Simulation summary

Crystal, System, Method, Remark, Segregation energy from an interstitial site in bulk CoSi2 (negative if bound) (mean per solute atom) [eV]
S at the asymmetric 61.9° grain boundary (1 -5 5)/(-7 -1 1) (Σ17) in fluorite CoSi2, "lowest arrangement found, 3.96 solute atoms per nm²", RPBE, "not checked against measurements; the solute changed the boundary's structure; counted from an added atom in the bulk, though it's lower there on a host's site", -1.27